RbK2PuO5 [Immm]; HSE; calculated band gap 3.28 eV
Fe2NiRh [I4/mmm, tetragonal]; r²SCAN; states at the Fermi level 0.80 per eV per atom